CoInSn2Te (P4/mmm) / r2SCAN+rVV10 / Co 3d PDOS per atom integrated over occupied states: 8.0 / barycentre of the filled part of the Co 3d band referenced to the Fermi energy: -1.86 eV / In 5s PDOS per atom integrated over occupied states: 1.5 / barycentre of the filled part of the In 5s band referenced to the Fermi energy: -4.60 eV / In 5p PDOS per atom integrated over occupied states: 1.7 / Sn 5s PDOS per atom integrated over occupied states: 1.6
tetragonal SbF$_{5}$ (I4/m) / r2SCAN+rVV10 / mean Bader charge on antimony atoms: 3.39 e / mean Bader charge on fluorine atoms: -0.68 e
triclinic lithium thallium manganese chloride (Li$_{2}$TlMnCl$_{6}$) (P-1) / HSE06 / maximum absolute local magnetic moment on Mn (atomic-sphere integration): 3.77 μB
monoclinic americium iodide (AmI$_{2}$) (P2$_{1}$/c) / r2SCAN+rVV10 / mean Bader charge on americium atoms: 1.41 e / mean Bader charge on iodine atoms: -0.70 e
trigonal strontium calcium rhenium nitride (Sr$_{3}$CaRe$_{2}$N$_{6}$) (P-3m1) / r²SCAN / mean Bader charge on strontium atoms: 1.56 e / mean Bader charge on calcium atoms: 1.54 e / mean Bader charge on rhenium atoms: 1.34 e / mean Bader charge on nitrogen atoms: -1.48 e
tetragonal nickel arsenide (Ni$_{12}$As$_{5}$) (I4/m) / r²SCAN / Ni 3d PDOS per atom integrated over occupied states: 8.9 / barycentre of the filled part of the Ni 3d band referenced to the Fermi energy: -2.17 eV / As 4s PDOS per atom integrated over occupied states: 1.6 / barycentre of the filled part of the As 4s band referenced to the Fermi energy: -13.00 eV / As 4p PDOS per atom integrated over occupied states: 3.8 / barycentre of the filled part of the As 4p band referenced to the Fermi energy: -5.62 eV
tetragonal Y$_{3}$PdGa$_{12}$ intermetallic (P4/mmm) / r²SCAN / Y 4d PDOS per atom integrated over occupied states: 2.4 / barycentre of the filled part of the Y 4d band referenced to the Fermi energy: -2.67 eV / Pd 4d PDOS per atom integrated over occupied states: 9.3 / barycentre of the filled part of the Pd 4d band referenced to the Fermi energy: -3.55 eV / Ga 4s PDOS per atom integrated over occupied states: 1.1 / barycentre of the filled part of the Ga 4s band referenced to the Fermi energy: -6.08 eV
LuMoO4Cl (P-1) / r2SCAN shifted to the HSE06 gap / direct optical absorption onset E$_{onset}$ at 1 μm⁻¹: 4.48 eV / computed absorption onset energy minus bandgap: 0.37 eV / direct optical absorption onset E$_{onset}$ at 10 μm⁻¹: 4.95 eV / optical absorption coefficient for vertical transitions at a wavelength of 589 nm: 0.00 per μm / ideal solar cell efficiency for a 0.5 μm thick absorber with direct absorption only: 0.0 %